{"formula": "MgCoMnF6", "sg": "Cmm2", "xc": "r2SCAN+U", "total magnetic moment per atom [μB per atom]": 0.00}
{"formula": "Ra3Fe2O7", "sg": "Ccce", "xc": "r2SCAN+U", "total magnetic moment per atom [μB per atom]": 0.67}
{"formula": "FeMoCl6", "sg": "R3", "xc": "r2SCAN+U+rVV10", "total magnetic moment per atom [μB per atom]": 0.25}
{"formula": "La3Al", "sg": "Cmcm", "xc": "r2SCAN", "total magnetic moment per atom [μB per atom]": 0.00}
{"formula": "CuCrF5", "sg": "P-1", "xc": "r2SCAN+U", "total magnetic moment per atom [μB per atom]": 0.00}
{"formula": "NiGe(BO3)2", "sg": "R-3", "xc": "r2SCAN+U", "remark": "the magnetic order is undecided", "total magnetic moment per atom [μB per atom]": 0.20}
{"formula": "ThCoGe", "sg": "P4/nmm", "xc": "r2SCAN", "total magnetic moment per atom [μB per atom]": 0.42}
{"formula": "LiYbSb", "sg": "Pnma", "xc": "r2SCAN+rVV10", "total magnetic moment per atom [μB per atom]": 0.00}
{"formula": "Rb2ScBr3Cl2", "sg": "Fmm2", "xc": "PBE", "total magnetic moment per atom [μB per atom]": 0.00}
{"formula": "Zr2NCl", "sg": "P-3m1", "xc": "r2SCAN+rVV10", "total magnetic moment per atom [μB per atom]": 0.00}
{"formula": "LiTlGe2O6", "sg": "P-31c", "xc": "r2SCAN", "total magnetic moment per atom [μB per atom]": 0.00}
{"formula": "Rb3Cr4O12", "sg": "R3", "xc": "r2SCAN+rVV10", "total magnetic moment per atom [μB per atom]": 0.00}
{"formula": "Gd6PtAu2", "sg": "P-62m", "xc": "PBE", "total magnetic moment per atom [μB per atom]": 5.12}
{"formula": "Sr2CoN2", "sg": "I4/mmm", "xc": "r2SCAN", "total magnetic moment per atom [μB per atom]": 0.00}
{"formula": "SrThI6", "sg": "P-31c", "xc": "r2SCAN+rVV10", "total magnetic moment per atom [μB per atom]": 0.00}
{"formula": "Ca2CrRuO6", "sg": "P21/c", "xc": "r2SCAN", "total magnetic moment per atom [μB per atom]": 0.00}